Within EAM (force field), Ti4Cu3 (P6/mmm) is found to have an elastic constant C44 of 12.16 GPa, a highest zone-centre vibration of the computed cell of 424.4 cm⁻¹, a Poisson's ratio (Hill average) of 0.357, a longitudinal speed of sound in a polycrystal of 5.025 km/s, a transverse speed of sound in a polycrystal of 2.369 km/s and an elastic Debye temperature of 321.8 K.
A neutral aluminum-on-nickel antisite in NiCu2Al (I-4m2, tetragonal) (32-atom cell) was studied in r²SCAN, where its density of states within about 0.4 eV of the Fermi level equals 0.385 states/eV per atom.
Within GGA-PBEsol, LaPd4Sn2(001) surface (P42/mnm, tetragonal) (8.5 Å film) is found to have a surface energy of 1.4 J/m2.
Within r2SCAN+rVV10, HfTiCr6C4N4 (P-1, triclinic) (remark: doubtful: it includes the strain energy of another functional's geometry) is found to have a formation energy of -0.4 eV/atom.
Within r²SCAN, In3Ga2AlP4Sb2 (Cm, monoclinic) is found to have a formation energy of -0.3 eV/atom.
Ti2Te(100) surface (I4/mmm, tetragonal) (8.7 Å film) was studied in PET-MAD-S 1.6 (machine-learned potential), where its surface energy equals 1.5 J/m2.
A neutral platinum monovacancy (site 3 of 5) in CrRhPt14 (P4/mmm, tetragonal) (32-atom cell) was studied in GGA-PBEsol (remark: doubtful), where its net spin moment of the cell equals 3.642 μB.
The (11-20) surface of LaRuSbO6 (P312) (7.9 Å film) was studied in r²SCAN, where its net magnetic moment equals 0.2 μB/atom.
BaTeSeS (Pmm2) was studied in r2SCAN-L, where its density of states within about 0.4 eV of the Fermi level equals 0.210 states/eV per atom.
Substitutional gadolinium on the titanium site in TiO2-II (1 in 8) was studied in TASK, where its net spin moment of the cell equals 6 μB and its largest spin moment on one atom equals 6.689 μB.
A neutral lithium interstitial in alpha-PbCl2-type MnF2 (24-atom cell) was studied in r2SCAN+rVV10 (remark: not the ground state), where its net spin moment of the cell equals 39.03 μB and its largest spin moment on one atom equals 4.493 μB.
Within HSE, K2Li3AgV2O8 (P-4, tetragonal) is found to have a density of 3.391 g/cm³, a mean distance to the nearest neighbour of 1.933 Å, a lattice constant a of 5.388 Å, a lattice constant c of 7.367 Å, a mean distance from Ag to its 4 nearest neighbours of 2.347 Å and a mean distance from Li to its 4 nearest neighbours of 2.084 Å.
Sr2Ni3(10-10) surface (P-3m1, trigonal) (14.0 Å film) was studied in GGA-PBEsol, where its surface energy equals 1.2 J/m2.
The (0001) surface of Sc4Co2Au (R-3m) (21.3 Å film) was studied in r2SCAN+rVV10, where its density of states within about 0.2 eV of the Fermi level equals 0.551 states/eV per atom.
Within DFT-LDA, Sc3Zr (P4/mmm, tetragonal) (remark: doubtful: it includes the strain energy of another functional's geometry) is found to have a formation energy of 0.1 eV/atom.
Within r²SCAN, Be2ZnSe3 (Cc) is found to have a theoretical smallest direct gap of 3.397 eV.